Computed values

Within B3LYP-D4/C-PCM, the fourth transition state in the aqueous cleavage of the Si-N bond of Si(NH2)3-NHSi(OH)3 (a cluster model of silicon nitride) by F⁻ (3 further explicit waters, etchant at 1 mol/L, associative path; at this point: H transfer) is found to have a Si–N distance to the leaving group of 2.027 Å and an absolute value of the imaginary frequency of 958 1/cm. Within HSE06 on r2SCAN+rVV10 geometries, non-polar orthorhombic (Pbcn) HfO2 with Gd on 3.12% of the cation sites and Nb on 3.12% of the cation sites (stress-free, one quasi-random Hf30GdNbO64 cell) (remark: not checked against measurements) is found to have an energy referenced to the polar Pca21 structure of -6.2 meV per formula unit. splitting of Ti(HBr)(NH₂)Br* into Ti(NH₂)Br* + HBr* on the mixed nitrogen/titanium-terminated TiN(100) surface was studied in RPBE//rev-vdW-DF2 (remark: freeing the products takes more than this barrier; a reactant or product has no intact minimum), where its Ea from the adsorbed reactant equals 0.06 eV. The reaction N-H* + RuCpEt(CO)2 → N-RuEt(CO)2* + CpH (RuCpEt(CO)2 = dicarbonyl(cyclopentadienyl)(ethyl)ruthenium) on amorphous Si3N4 with 4.3 NH2 and 4.3 NH per nm² (1.16 nm² cell, gas at 10 Pa) was studied in transition-state theory on optB88-vdW//r2SCAN+rVV10 (remark: not checked against measurements; its edge-sharing tetrahedra may be unusually reactive; one patch of a glass that a learned potential made; the slab has a lower form), where its Arrhenius-form activation energy for release of the gaseous product from the surface at 250 °C equals 0.61 eV and its log10[k_des(product) (s⁻¹)] at 250 °C equals 11.1. Within HSE06 ΔSCF on r2SCAN geometries, an O atom (neighbours Ga at 1.83 Å (which has 4 O), Zn at 1.88 Å (3 O), Zn at 1.90 Å (3 O); 3.28 Å from the defect) at an O vacancy (charge 0; the missing O was bonded to 1 In and 2 Zn; nearest metals In at 1.7 Å, Zn at 1.7 Å, Zn at 2.9 Å, Ga at 3.1 Å and Ga at 3.3 Å) in underdense amorphous InGaZnO₄ of density 5.24 g/cm³ (remark: not checked against measurements; a learned potential made the glass) is found to have an oxygen 1s core-level binding energy minus its mean value in the film without defects of 0.87 eV. wurtzite AlN with Sc on 16.7% of the cation sites, with the dopants filling adjacent basal planes in turn (stress-free, Al40Sc8N48 cell, lowest unconstrained path found for polarization reversal in 48 formula units) was studied in HSE06 on r2SCAN+rVV10 geometries (remark: not checked against measurements), where its activation barrier for ferroelectric switching equals 73.9 meV per formula unit. The reaction SiHCl3(g) → SiCl3* + H* (dissociative adsorption) at the two atoms of one dimer (bare Ge and bare Ge) on clean silicon (001) surface with a 2×1 reconstruction (periodic surface cell, 2.36 nm²) was studied in HSE06-D3(BJ)//r2SCAN+rVV10 (remark: not checked against measurements), where its E_ads before reaction (negative = bound) equals -0.62 eV and its reaction energy from separated reactants to product equals -2.03 eV. Within transition-state theory with Eckart tunneling on PBE0-D3(BJ)//ωB97X-D3(BJ), the gas-phase reaction NbCl₅ + H₂O₂ → Nb(OOH)Cl₄ + HCl (remark: the same calculation in ωB97M-V missed its lab check on rates) is found to have a log10 k_HPL at 100 °C (k in cm³/molecule/s) of -16.2, a log10 k_HPL at 200 °C (k in cm³/molecule/s) of -15.7, a log10 k_HPL at 300 °C (k in cm³/molecule/s) of -15.3 and a log10 k_HPL at 400 °C (k in cm³/molecule/s) of -15.0. Within hybrid DFT (HSE06), N substituting for O, with F added, near the a-Al₂O₃/a-InGaZnO₄ interface (d_int = 2.5 Å (in a-InGaZnO₄, from interface #1)) (remark: one site in one model; includes a wider rearrangement of the stack; its depth differs with its charge; not checked against measurements) is found to have a binding energy with respect to atomic F (positive = exothermic binding) at EF = EV of amorphous InGaZnO₄ of 1.34 eV and an energy gain on capture of a free F atom (positive if bound), Fermi level at the centre of the a-InGaZnO₄ gap of 2.78 eV. Within r2SCAN+rVV10, Zr-doped wurtzite AlN with Zr on 6.25% of cation sites and charge-compensating vacancies on 2.08% of cation sites ((0001) film, biaxial strain ε = +1%, one quasi-random cation arrangement in an Al₄₄Zr₃N₄₈ cell) is found to have a ρ of 3.424 g/cm³, an effective polar phonon frequency for E ⊥ c of 638 1/cm and an effective polar phonon frequency for E ∥ c of 515 1/cm. Within ωB97M-V/SMD//B3LYP-D4, TS2 for cleavage of the In–O bond of the In₂O₃ model cluster In(OH)F(H₂O)-OIn(OH)₂(H₂O) by H₃PO₄ in water (3 further explicit waters, etchant at 1 mol/L, a path on which the metal first binds the new group; at this point: In-O breaks) is found to have a Wiberg index of the scissile In–O bond to the leaving group of 0.10, a charge of the central In in Knizia's intrinsic atomic orbital scheme of 1.62 e and an IAO charge on the leaving O of -0.91 e. gaseous RuMe(CO) (name: carbonyl(methyl)ruthenium) was studied in ωB97M-V//ωB97X-D3(BJ), where its ruthenium 4d content of the orbital vacated by vertical electron removal equals 96 % and its RMS radius of the orbital vacated by vertical ionization equals 1.1 Å. Within ωB97M-V/SMD//B3LYP-D4, the first intermediate in the aqueous cleavage of the Si-O bond of SiF3-OB(OH)2 (a cluster model of borosilicate glass) by OH⁻ (3 further explicit waters, etchant at 1 mol/L, associative path; at this point: adduct) is found to have a Wiberg index of the scissile Si–O bond to the leaving group of 0.66, a charge of the central Si in Knizia's intrinsic atomic orbital scheme of 2.01 e and an IAO charge on the leaving O of -0.89 e. Within rev-vdW-DF2, CH₂C(O)CHC* → CHC(O)CHC* + H* on Mo(110) (remark: not checked against measurements) is found to have a ΔE of reaction with adsorbates at infinite separation of 0.02 eV. An ordered monolayer of the silanetriol C8H20O3Si (O-H* + R-Si(OH)3 → O-Si(OH)2R* + H2O, R = octyl) on 4H-SiC(0001), with one OH on each top Si atom (4.88 molecules per nm², 2 per cell) was studied in rev-vdW-DF2 (remark: this kind of calculation missed its lab check; on the hexagonally stacked one of this polytype's two terraces; the silanes aren't cross-linked), where its coating thickness t (highest atom of the surface before coating to highest atom of the monolayer, H ignored) equals 11.0 Å. the gas-phase reaction GaHCl2 → GaHCl + Cl was studied in ωB97M-V//PBE0-D3(BJ) (remark: not checked against measurements), where its BDE at 298 K equals 421.8 kJ mol⁻¹, its ΔGr at 298 K and 1 bar equals 381 kJ mol⁻¹, its ΔGr at 500 K and 1 bar equals 354 kJ mol⁻¹ and its ΔGr at 700 K and 1 bar equals 326 kJ mol⁻¹. the gas-phase dissociative ionization e⁻ + WO2(OiPr)2 → WO(OiPr)2⁺ + O + 2 e⁻ was studied in B2GP-PLYP-D3(BJ)//ωB97X-D3(BJ) (remark: not checked against measurements), where its 0 K thermochemical threshold energy equals 13.95 eV. Within r2SCAN+rVV10//rev-vdW-DF2, the dissociation of adsorbed SiCl into adsorbed Cl and Si on Cu(111) (remark: the same calculation in rev-vdW-DF2 missed its lab check) is found to have an Ea from the adsorbed reactant of 0.64 eV. Within r2SCAN+rVV10//rev-vdW-DF2, the reaction CO2* → CO* + O* on Mo/N-terminated β-Mo2N(001) (remark: the same calculation in rev-vdW-DF2 missed its lab check; the barrier may be too low, as DFT didn't follow the whole path) is found to have an Ea from the adsorbed reactant of 0.66 eV and an energy of the activated complex relative to the reactant in the gas phase of -1.54 eV. LiIrSn4 in I4/mcm (r2SCAN structure) was studied in DFT (PBEsol), where its average carrier speed at the Fermi level equals 6.07 ×10⁵ m/s. Substitutional tungsten on the aluminum site in alpha-Al₂O₃ in R-3c, No. 167 (in the q = +3 charge state) was studied in DFT (PBEsol), where its on-site spring constant k_min of tungsten in the most compliant direction equals 42.3 eV/Å², its on-site IFC of W (intermediate axis) equals 47.2 eV/Å² and its on-site spring constant k_max of tungsten in the direction of greatest stiffness equals 47.2 eV/Å². Within rev-vdW-DF2//r2SCAN+rVV10, the reaction N2H4(g) + H* → N2H3* + H2(g) (exchange with a surface group; the molecule's H atom bonds to the surface group's H atom, and the rest of the molecule stays on the surface) at a surface Ga atom on otherwise unpassivated GaN(10-10) surface (periodic surface cell, 1.32 nm²) (remark: not checked against measurements; the barrier may be largely the molecule's release from another site) is found to have a forward reaction barrier from the adsorbed state of 2.05 eV, a ΔE‡ measured from the infinitely separated reactants of 0.04 eV and a barrier for the back reaction of the adsorbed products of 1.27 eV. Within harmonic transition-state theory on rev-vdW-DF2, the reaction Ru(tmm)(CO)3* → Ru(tmm)(CO)2* + CO* on Ru(0001) precovered with 7.5 H per nm² (1.59 nm² cell, tmm: trimethylenemethane) (remark: this method missed its lab check on clean surfaces' barriers; no saddle, as the path falls straight to the products; may be too fast, as any rise to the separated fragments isn't counted) is found to have a common logarithm of the reaction probability per surface collision from the gas phase at 300 °C, layer blocking not included of 0.0. Within HSE06 on r2SCAN geometries, an O atom (bonded to 2 Ga and 1 Zn at 1.82 to 2.02 Å) in amorphous In-Ga-Zn oxide (In:Ga:Zn = 1:3:2) (defect-free, quenched sample 5) (remark: such values missed their lab check; a learned potential made the glass) is found to have an oxygen-17 quadrupolar coupling C_Q of 4.18 MHz. Within DFT (r2SCAN), substitutional Al at the Ti site in an amorphous Al₂O₃ stack between TiN(001) electrodes (at interface 1 in the electrode's terminating plane, bound to 5 N + 1 O, defect density 8.6×10¹³ per cm²) (remark: one site in one model; not checked against measurements) is found to have an E_f at the electrode Fermi level, relative to fcc Al and hcp Ti of 1.45 eV. Within hybrid DFT (HSE06), substitutional rhenium on the zirconium site in monoclinic ZrO₂ in P2₁/c, No. 14 (most stable configuration of each charge state) (remark: not checked against measurements) is found to have a relaxation volume for q = +1, EF at the VBM of -5.7 Å³ and a relaxation volume in charge state +1 with the Fermi level at the conduction band minimum of -6.3 Å³. the transition state of the gas-phase protolysis NiCp2 + HCl → NiCpCl + CpH (triplet path) was studied in ωB97X-D3(BJ), where its length of the Ni-C bond being cleaved equals 2.24 Å, its breaking-bond Ni-C MBO equals 0.97, its length of the H-Cl bond being cleaved equals 1.44 Å, its breaking-bond H-Cl MBO equals 0.63, its d(Ni–Cl) of the forming bond equals 2.39 Å and its Mayer bond order of the incipient Ni···Cl bond equals 0.44. Within PBEsol on HSE06 geometries, interstitial H next to interstitial H in α-quartz SiO2 in P3221 (charge -1, spin 1/2, about C2 symmetry, nucleus: O with 2 Si at 1.58 to 1.69 Å, 2.61 Å from the atom with the most spin, mean of 2 alike) (remark: this charge is never the stable one) is found to have an isotropic ¹⁷O HFCC of -5.17 MHz, a uniaxial hyperfine constant b of the oxygen-17 nucleus (A∥ = a + 2b) of -3.78 MHz, a ¹⁷O quadrupole coupling constant of -5.10 MHz and an atomic spin population (Voronoi partitioning) of 0.024 electrons. Within ωB97M-V//ωB97X-D3(BJ), the gas-phase dissociation Ga(OEt)2⁻ → Ga(OEt) + OEt⁻ (remark: not checked against measurements) is found to have an E_diss at 0 K of 2.16 eV. Within rev-vdW-DF2//r2SCAN+rVV10, (3-aminopropyl)triethoxysilane adsorbed on hydroxylated monoclinic HfO2(-111), with 2.3 terminal OH and 2.3 bridging OH per nm² (0.76 intact molecules per nm²) (remark: not checked against measurements; partly dissociated, with a bond stretched by over 18%; a bond of the surface opens) is found to have a ΔE_ads (negative means binding) of -2.34 eV. Within RPBE//r2SCAN+rVV10, the reaction 1/2 H2(g) → H(surface) on H-adsorbed Pt(111) (θ = 5.0 H/nm², initially adsorbate-free surface) (0.80 nm^2 surface supercell) (remark: r2SCAN+rVV10 missed its lab check; r2SCAN+rVV10's magnetism here may be an artefact) is found to have a coverage-averaged reaction energy, 0 → this coverage of -0.33 eV and an avg. reaction energy, initial coverage 3.7 nm⁻², final coverage as stated of -0.27 eV. Within hybrid DFT (HSE06), an O vacancy in amorphous In-Ga oxide (In:Ga = 2:1) (180-atom sample no. 7, Fermi level at the conduction band minimum, against ½O2) (remark: a learned potential made the glass; not checked against measurements; corrected for the glass's own relaxation) is found to have an E_form,min + E_mig (long-range), charge +2 of 2.74 eV.